Computed values

With HSE06, we obtain for CsK5Ru2O9 (Pnma) a theoretical minimum vertical gap between the valence and conduction bands of 2.06 eV.

With r2SCAN, we obtain for La₂Sn₃ (P1̄) a ρ × λ (worst axis) of 59.6 ×10⁻¹⁶ Ω m².

Calculations on Ba3Ca2Ag3 (Cmcm) with r2SCAN yield a V/N of 37.4 Å³ per atom.

With r2SCAN, we obtain for Sr₂AgAu₄Ge₃ (P4̄m2) a wavelength of the dip in R(λ) of 740 nm and a reflectivity at the dip of 49 %.

Calculations on BaMg₃Ga₂ (Immm) with r2SCAN yield a L* of 83, a CIELAB red-green coordinate a* of -2, a b* coordinate in CIELAB colour space of -2 and a colour coordinate C* (CIELAB) of 3.

Calculations on KNaPdCl₆ (P312) with r2SCAN+rVV10 yield a Bader partial charge averaged over K sites of 0.88 e, a Bader partial charge averaged over Na sites of 0.88 e, a Bader partial charge averaged over Pd sites of 1.08 e and a Bader partial charge averaged over Cl sites of -0.47 e.

With HSE06, we obtain for AgPt₂F₁₁ (I4/mcm) a maximum absolute site-projected moment within Pt spheres of 0.40 μB.

With r2SCAN, we obtain for HfTiSn (P4/nmm) an electric field gradient (EFG) V_zz at hafnium nuclei of -12.9 ×10²¹ V/m², an electric field gradient asymmetry η at the hafnium nucleus of 0.10, a modulus of the hafnium nuclear quadrupole coupling e²Qq/h of 1052 MHz, a highest nuclear quadrupole resonance frequency of hafnium of 225 MHz, an electric field gradient (EFG) V_zz at titanium nuclei of -0.43 ×10²¹ V/m² and an electric field gradient asymmetry η at the titanium nucleus of 0.54.

Calculations on Zn₂GaAl₂ (C2/m) with r2SCAN yield a L* of 95, a CIELAB red-green coordinate a* of 0.00, a b* coordinate in CIELAB colour space of 0.00 and a colour coordinate C* (CIELAB) of 1.

Calculations on C₉H₁₀N₄O₂ (P1̄) with r2SCAN+rVV10 yield a V/N of 9.2 Å³ per atom.

Calculations on La2Co2Cl (P-6m2) with r2SCAN yield a spontaneous magnetization of 0.25 T and a spin polarization P at the Fermi energy of -48 %.

Calculations on Rb₂NpS₂Cl₂ (I4/mmm) with r2SCAN+rVV10 yield a minimum Np–S interatomic distance of 2.61 angstrom, a minimum Np–Cl interatomic distance of 2.74 angstrom and a minimum Rb–Cl interatomic distance of 3.25 angstrom.

With r2SCAN, we obtain for ZrCo₅Si₃ (P6₃/m) an elastic stiffness C11 of 324 GPa, an elastic stiffness C12 of 142 GPa, an elastic stiffness C13 of 159 GPa, an elastic stiffness C33 of 334 GPa and an elastic stiffness C44 of 137 GPa.

With r2SCAN+U+rVV10, we obtain for Na₂TlTiBr₆ (P1) a Br 4p-band center vs. VBM (occupied states) of -2.38 eV.

Calculations on RaLa₂PdO₅ (P4/mbm) with r2SCAN yield a Bader partial charge averaged over Ra sites of 1.58 e, a Bader partial charge averaged over La sites of 2.08 e, a Bader partial charge averaged over Pd sites of 0.72 e and a Bader partial charge averaged over O sites of -1.29 e.

With r2SCAN, we obtain for LaPd₄Te₂ (P4₂/mnm) a theoretical band gap with SOC of 0.00 eV.